crystal; symmetry; case; functional; remark; result
C₄H₁₂Cl₂CoN₂₀; P4nc; under an applied pressure of 8 GPa; r2SCAN+rVV10; doubtful; harmonic average of the effective mass of holes over crystal directions 1.110 m_e
Sn₃HfS₃Se₅; P3m1; -; rev-vdW-DF2; -; theoretical electronic band gap 0.53 eV
NbRu₄Al; F4̄3m; -; HSE; -; E_f -0.03 eV/atom
PbGe₃Se₆; Pm; -; HSE; -; theoretical electronic band gap 0.00 eV
La6CuAuAl6Si4; P-62m; +1.5% biaxial strain in the (0001) plane; r²SCAN; -; "electronic DOS in a window of about ±0.4 eV centered on the Fermi energy 0.446 states/eV per atom; E(ε) − E(0) 3.676 meV atom⁻¹; average in-plane normal stress (+ tensile, − compressive) 1.617 GPa"
chalcopyrite MgGeAs₂; -; -; GGA-PBEsol; -; "density 4.151 g/cm³; mean nearest-neighbor separation 2.484 Å; lattice parameter a 5.974 Å; c lattice constant 11.06 Å; mean bond length between the Mg site and its 4 nearest neighbours 2.614 Å"
beta-Si₃N₄; P6₃/m; ε_[0001] = -2.4%, uniaxial; GGA-PBEsol; -; average Poisson strain 0.451 %
In3Al3P4As2; P3m1; +3% biaxial strain in the (0001) plane; GFN1-xTB (tight binding); -; "E(ε) − E(0) 14.62 meV atom⁻¹; average in-plane normal stress (+ tensile, − compressive) 3.261 GPa"